DFT results

Q: What does PBEsol give for LiTaOsGe [No. 216] (on the lattice of LiTaOsSi)?
A: The calculated E_g^dir is 1.669 eV.

Q: What does PBEsol give for Ba2AlNbO6 [No. 225] (+3% uniaxial strain along [111])?
A: The volume is 12.7 Å^3/atom.

Task: estimate the r2SCAN result for PbSi3C3Sn [Pm] (-1% biaxial strain in the (001) plane).
Answer: average DOS within approximately ±0.2 eV of the Fermi level 0.291 states/eV per atom, energy difference ΔE with respect to the unstrained lattice 2.618 meV atom⁻¹ and average in-plane stress (σ_xx + σ_yy)/2 (tensile > 0) -2.602 GPa

Task: estimate the PBEsol result for RuRhGaGe [No. 216].
Answer: volume 13.5 Å^3/atom